DFT results

Task: estimate the HSE06 result for the Zr_Ta defect in Ti₃TaRu₂ [P4/mmm, no. 123] (substitution level 1/4).
Answer: density of states within about 0.4 eV of the Fermi energy 0.476 states/eV per atom

Task: estimate the PBEsol result for the (101) surface of tetra-auricupride (AuCu) (thickness t = 15.5 Å) (remark: doubtful).
Answer: density of states within about 0.2 eV of the Fermi energy 0.288 states/eV per atom

Task: estimate the HSE06 result for RbIn₄I₅(100) surface [I4/m, no. 87] (thickness t = 10.9 Å).
Answer: surface energy σ 0.06 J m⁻²

Task: estimate the r²SCAN result for the Ga_Bi defect in BiTaO₄ (bismuth tantalate) [Pnc2, no. 30] (substitution level 1/4).
Answer: ΔE_sub -0.83 eV

Q: What does r²SCAN+SOC give for Ir₄Pt₅(110) surface [I4/mmm, no. 139] (thickness t = 11.7 Å) (remark: doubtful: it includes the strain energy of another functional's geometry)?
A: The surface energy σ is 2.80 J m⁻².

Task: estimate the r²SCAN result for the neutral S_Hg defect (next to 4 S) in ordered Hg₀.₃₇₅Zn₀.₆₂₅S₀.₅Te₀.₅ [Pm, no. 6] (32-atom simulation cell).
Answer: mean radial shift ⟨Δr⟩ of the defect's first neighbours (negative if inward) -0.131 Å and maximum change in position of a host atom 0.883 Å

Q: What does r²SCAN give for Mg₃Hf₃Zr(0001) surface [P6₃/m, no. 176] (thickness t = 4.9 Å)?
A: The WF is 3.85 eV.

Task: estimate the SevenNet-l3i5 (machine-learned potential) result for Np₄SO₃ [Pm3̄m, no. 221].
Answer: heat of formation -1.51 eV atom⁻¹

Task: estimate the r²SCAN result for V₂Ru [P3̄m1, no. 164] (remark: doubtful: the average over energy may be far from the value at the Fermi level itself, and can even change the other way).
Answer: density of states within about 0.4 eV of the Fermi energy 0.647 states/eV per atom

Q: What does r²SCAN give for the N_O defect (site 4 of 8) in CdZnGeO₄ [Cm, no. 8] (12.5% N-doped)?
A: The length of lattice vector a is 16.96 Å, the b-axis length is 3.218 Å, the cell parameter along the c axis is 6.114 Å, the mean dopant–neighbour distance over the 4 closest atoms is 2.025 Å and the per-atom volume change ΔV/V0 is 0.592 %.

Q: What does r²SCAN give for Ca2Mn2P2N [C2/m]?
A: The elastic Debye temperature θD is 502.8 K.

Q: What does PBEsol give for NaPSe₃ [P1̄, no. 2]?
A: The GH is 5.15 GPa, the aggregate Young's modulus Y (VRH) is 14.07 GPa, the VRH Poisson's ratio is 0.365, the isotropic aggregate VP is 2.515 km s⁻¹ and the aggregate shear-wave velocity VS is 1.159 km s⁻¹.

Task: estimate the LDA result for the (010) surface of Ga2Al2NP3 [Cm] (7.3 Å film) (remark: doubtful: it includes the strain energy of another functional's geometry).
Answer: surface energy σ 0.91 J m⁻²

Task: estimate the vdW-DF2 result for the Se_S defect (next to 3 Re) in Re₃SnS₄Te₄ [R3m, no. 160] (substitution level 1/16) (remark: doubtful: it includes the strain energy of another functional's geometry).
Answer: ΔE_sub 0.55 eV

Task: estimate the r²SCAN result for the Sr_Rb defect in RbTe [Pbam, no. 55] (substitution level 1/16) (remark: doubtful: the cells may be in different spin or electronic states, so their differences needn't come from the stated change).
Answer: computed largest Eg near the Fermi energy 0.791 eV

Q: What does DD-r²SCANH give for Na₂MnSiO₄ (sodium manganese silicate) [Pc, no. 7]?
A: The computed largest Eg near the Fermi energy is 5.510 eV, the computed HOMO-LUMO gap is 5.510 eV and the highest spin moment of any atom is 4.308 μ_B.